Simulation summary

formula, symmetry, system, theory, result
Ru2PtNi, Pmm2, -, PBEsol, ρ(300 K) 11 μΩ·cm
orthorhombic Ge1 La2 Si1, No. 38, -, HSE12, calculated band gap 0.0 eV
MgO2, Pa-3, -, r²SCAN, "lowest optical phonon frequency at Γ (imaginary shown as negative) 228.0 cm-1; κl,avg (300 K) 40.42 W m-1 K-1; κl,avg (300 K, no isotope scattering) 43.09 W m-1 K-1"
trigonal Pt1 S3 Se3 Sn2, No. 156, -, HISS, calculated band gap 1.1 eV
trigonal Al1 Mo2 O8 Rb1, No. 164, -, HSE06+BSE, binding energy of the lowest zero-momentum exciton 2.365 eV; energy of the lowest optically active exciton 3.470 eV; BSE refractive index at 589 nm 1.848
cubic W3 Zn1, No. 223, -, HSE06, electronic DOS in a window of about ±0.2 eV centered on the Fermi energy 0.241 states/eV per atom
tetragonal Co3 Fe2 Mn1, No. 123, "+2.4% biaxial strain in the (110) plane, other dimensions held", HSE06, calculated band gap 0.0 eV
TaZn6Al, P4/mmm, -, r2SCAN+SOC, cell volume per atom 15 Å³ per atom
trigonal Mo1 Ti5, No. 164, -, LDA, cell volume per atom 15 Å³ per atom
Al2BPAs2, P3m1, -, PBEsol, bulk elastic modulus 85 GPa
AuMg4, I4/mmm, -, MS-B86bl, cell volume per atom 21 Å³ per atom
ScAgGa, P-6m2, +1.5% uniaxial strain along [1-100], HISS, electronic DOS in a window of about ±0.2 eV centered on the Fermi energy 0.410 states/eV per atom; average electron speed at the Fermi level 6.367 10⁵ m/s; strain-induced change in total energy 2.229 meV/atom; uniaxial tensile stress (negative in compression) 2.365 GPa
orthorhombic Ba1 Cu2 Ge1 Se4, No. 23, +0.75% biaxial strain in the (001) plane, LDA, cell volume per atom 24 Å³ per atom
cubic Al1 Ge1 Ni1, No. 216, -, AM05, electronic DOS in a window of about ±0.2 eV centered on the Fermi energy 0.339 states/eV per atom; average electron speed at the Fermi level 8.997 10⁵ m/s
tetragonal Ga2 Se5, No. 87, -, r2SCAN+D3(BJ)-ATM, average electron effective mass 0.24 m0
NiPt2Au9, C2/m, -, r²SCAN, "electronic DOS in a window of about ±0.4 eV centered on the Fermi energy 0.503 states/eV per atom; Voigt–Reuss–Hill shear modulus 27.46 GPa; E_Hill 78.25 GPa; max. Γ phonon freq. (computed cell) 175.9 cm-1; energy of mixing ΔE_mix (reference states: PtAu₃ and NiAu₃, both in space group R3̄m) 1.403 meV/atom; Poisson's ratio (Hill) 0.425"